Compound; System; Method; Remark; Thermochemical threshold energy at 0 K [eV]
the gas-phase dissociative ionization e⁻ + OsO3 → OsO2 + O⁺ + 2 e⁻; -; ωB97M-V//ωB97X-D3(BJ); not checked against measurements; 19.76
the gas-phase dissociative ionization e⁻ + TiF4(SMe2) → TiF3(SMe2)⁺ + F + 2 e⁻; -; ωB97M-V//ωB97X-D3(BJ); not checked against measurements; 12.39
reaction CHI2(g) + e⁻ → CHI⁺(g) + I⁻(g) + e⁻; -; B2GP-PLYP-D3(BJ)//ωB97X-D3(BJ); not checked against measurements; 8.10
gas-phase reaction e + Si(SiCl3)Cl2 → Si(SiCl3)Cl + Cl⁺ + 2e; -; B2GP-PLYP-D3(BJ)//ωB97X-D3(BJ); not checked against measurements; 16.34
gas-phase DI channel e⁻ + IrCl(NH2) → 2e⁻ + Ir(NH2)⁺ + Cl; -; ωB97M-V//ωB97X-D3(BJ); "not checked against measurements; a ground state's spin is unsure"; 11.91
dissociative electron attachment to gas-phase OsO2F2 yielding OsO2F⁻ + F; -; r2SCAN-D4//ωB97X-D3(BJ); not checked against measurements; 1.28
the gas-phase dissociative ionization e⁻ + GeMe3(OiPr) → GeMe2(OiPr)⁺ + CH3 + 2 e⁻; -; ωB97M-V//ωB97X-D3(BJ); not checked against measurements; 9.56
gas-phase DEA reaction Si(O)HBr + e⁻ → Si(O)H + Br⁻; -; ωB97M-V//ωB97X-D3(BJ); not checked against measurements; 0.46
gas-phase dissociative electron attachment e⁻ + GeHEt2 → GeHEt + C2H5⁻; -; B2GP-PLYP-D3(BJ)//ωB97X-D3(BJ); not checked against measurements; 2.31
gas-phase dissociative ionization e⁻ + Si(nPr)Cl2 → SiCl2 + nPr⁺ (rearranged) + 2 e⁻; -; CCSD(T)//ωB97X-D3(BJ); not checked against measurements; 9.19
gas-phase dissociative electron attachment e⁻ + MoCp2(OMe) → MoCp(OMe)⁻ + Cp; -; B2GP-PLYP-D3(BJ)//ωB97X-D3(BJ); "not checked against measurements; spin-contaminated; an electronic state is unsure"; 3.31
gas-phase dissociative electron attachment e⁻ + TaCl4(NMe2) → TaCl3(NMe2) + Cl⁻; -; PBE0-D3(BJ)//ωB97X-D3(BJ); not checked against measurements; 0.25
gas-phase DEA reaction SbOBr + e⁻ → SbO + Br⁻; -; PBE0-D3(BJ)//ωB97X-D3(BJ); not checked against measurements; -0.34
gas-phase ion-pair formation e⁻ + n-Si4H10 → Si2H5⁺ + Si2H5⁻ + e⁻; parent molecule: tetrasilane; r2SCAN-D4//ωB97X-D3(BJ); not checked against measurements; 9.06
gas-phase dissociative ionization e⁻ + Zn(NMe2) → Zn⁺ + NMe2 + 2 e⁻; -; r2SCAN-D4//ωB97X-D3(BJ); not checked against measurements; 9.86
the gas-phase dissociative electron attachment e⁻ + BCl(NH2) → BCl⁻ + NH2; -; PBE0-D3(BJ)//ωB97X-D3(BJ); not checked against measurements; 4.20